Simulation summary

BeZn3S4 in I-42m / HSE06 / computed band-gap energy 3.92 eV
Cd<sub>3</sub>ZnS<sub>3</sub>Se in #8, (010) slab, 6.1-Å-thick slab / PBEsol / computed band-gap energy 2.06 eV
V<sub>4</sub>NiPd<sub>2</sub> in #65 / HSE06 / computed band-gap energy 0.00 eV
MnPt<sub>2</sub>Ni<sub>9</sub>, (0001)-cut slab, ~12 Å thick ({111} of the parent cubic lattice), outermost Ni replaced by Fe / HSE06 / computed band-gap energy 0.00 eV